When the (110) surface of LaScAgGa (F-43m) (10.1 Å film) is calculated with HISS (remark: doubtful: it includes the strain energy of another functional's geometry), the γ_surf is 1.06 J/m2.